Computed values

compound & functional & VBO (film relative to the substrate) [eV] & CBO (film relative to the substrate) [eV] \\
\hline
TiO$_2$ (101) [I4$_1$/amd]/orthorhombic ScAlN$_2$ (100) [wurtzite (11-20)] heterojunction & r²SCAN+rVV10 with HSE06 band edges & -2.68 & -3.30 \\
fluorite CaF$_2$ (110)/orthorhombic La$_2$TiO$_5$ (001) heterojunction & r²SCAN+rVV10 with HSE06 band edges & -2.72 & 1.67 \\